When La₁₀Sn₃Bi₃ (space group P6̄2m, no. 189) is calculated with r2SCAN meta-GGA, the shear elastic modulus is 27.6 GPa, the modulus of elasticity in tension is 69.7 GPa, the Poisson coefficient is 0.26, the ρ is 7.08 g/cm^3, the inverse volume compressibility is 48.2 GPa and the universal anisotropy index A^U is 0.07.